Simulation summary

otherwise H-terminated Si(111), reaction CH3* + H* → CH4(g) (recombinative desorption) at two neighbouring top atoms (Si-CH3 and Si-H), 1.15 nm² cell by transition-state theory on HSE06-D3(BJ)//r²SCAN+rVV10 (remark: r2SCAN+rVV10 missed its lab check on barriers; a state with two lone dangling bonds may have a lower, spin-polarized form) => common logarithm of the barrier-crossing rate coefficient in s⁻¹ at 400 °C -9.8, common logarithm of the barrier-crossing rate coefficient in s⁻¹ at 600 °C -4.5, common logarithm of the barrier-crossing rate coefficient in s⁻¹ at 800 °C -1.2, common logarithm of the barrier-crossing rate coefficient in s⁻¹ at 1000 °C 1.1
monoclinic ordered Hf$_{0.5}$Zr$_{0.5}$O$_{2}$ in Pc, Ar$_{i}$ diffusion, an ordered alloy, path: the lowest for long-range travel along one line, charge 0 by r2SCAN meta-GGA (remark: depends on the cell's size; a rival form or path lies close; not checked against measurements) => ΔV$_{m}$ (> 0 if the migration barrier rises under compression) -0.1 Å^3, slope of migration energy vs. tensile biaxial strain in the (001) plane 111 meV/%, dE_m/dε (uniaxial stress ∥ [100], tensile ε > 0) 65 meV/%
a-In–Ga–Zn–O with cation ratio In:Ga:Zn = 2:2:1, O atom (bonded to 1 In and 2 Ga; 2.22 Å from the defect) at interstitial H (charge -1; as a hydroxyl; nearest metals Ga at 2.7 Å, In at 2.7 Å, In at 2.8 Å, In at 2.9 Å and In at 3.1 Å) by LAK on r²SCAN geometries (remark: such values missed their lab check; a learned potential made the glass; metals trap two of the electrons, and in HSE06 such forms are almost never as stable as charge +1) => C_Q (e²qQ/h) of ¹⁷O 4.94 MHz
reaction Mo((CH3)3CN)2Cl2(g) + 2 AlH3(N(CH3)3)(g) → Mo(s) + 2 AlCl(g) + 3/2 CH3C(CH2)CH3(g) + 2 N(CH3)3(g) + 2 HCN(g) + 5 H2(g) by r²SCAN+rVV10//rev-vdW-DF2 (remark: this method missed its lab check, putting depositions too far uphill) => reaction energy (electronic) 8.10 eV, ΔG$_{rxn}$ (200 °C, each gas at 1 bar) 0.84 eV, ΔG$_{rxn}$ (300 °C, each gas at 1 bar) -0.48 eV, ΔG$_{rxn}$ (400 °C, each gas at 1 bar) -1.81 eV